First-principles data

| Formula | Space group | Method | Largest site-resolved magnetic moment [μB] | Saturation magnetic polarisation J_s [T] | Modulus of the electron spin polarization P(E_F) [%] | FM stabilisation energy against the most favourable competing order [meV per magnetic atom] |
|---|---|---|---|---|---|---|
| tetragonal GdCo2P2 | I4/mmm, #139 | DFT-r2SCAN | 7.01 | 1.44 | 10 | 3 |